Simulation summary

## ScGaN2 [P3m1]
vdW-DF-C09 results
remark: doubtful: it includes the strain energy of another functional's geometry
formation energy: -1.4 eV per atom